Simulation summary

CH2C(CH2)O* on Ru(10-15) by rev-vdW-DF2 (remark: this method missed its lab check) → ΔEf (vs. CH4(g), H2O(g), H2(g)) 1.56 eV
CH2CH2OH adsorbed on Mo(110) by RPBE//rev-vdW-DF2 (remark: the same calculation in rev-vdW-DF2 missed its lab check) → ΔEf (vs. CH4(g), H2O(g), H2(g)) 2.19 eV
Cl_i in a melt-quenched a-InGaZnO4 model, dT/dt = -270 K/ps during the quench, at a site where it rests at charge -1 as a chloride ion, with Cl bonded to Zn at 2.38 Å, Zn at 2.41 Å, In at 2.67 Å, Fermi level at the conduction band minimum, against ½Cl2 by HSE06 (relaxed in HSE06) (remark: a learned potential made the glass; not checked against measurements; one site in one model; includes a lasting rearrangement of the glass) → energy of formation for charge state -1 -0.90 eV
adsorbed MoNCl on β-phase Mo2N(001) with a mixed Mo–N termination by optB88-vdW//rev-vdW-DF2 (remark: the same calculation in rev-vdW-DF2 missed its lab check) → ΔE_form (ref. Mo(s), HCl(g), NH3(g), H2(g)) -1.43 eV
OH* on Rh(111) by rev-vdW-DF2 (remark: this method missed its lab check) → energy of formation from H2O(g) and H2(g) -0.02 eV
BF* on Ir(211) by RPBE//rev-vdW-DF2 (remark: the same calculation in rev-vdW-DF2 missed its lab check) → ΔEf (vs. BH3(g), HF(g), H2(g)) -3.02 eV
CHNH2 on Si-terminated TiSi(210) (b < c < a setting) by r²SCAN+rVV10//rev-vdW-DF2 (remark: the same calculation in rev-vdW-DF2 missed its lab check) → ΔEf (vs. CH4(g), NH3(g), H2(g)) 0.73 eV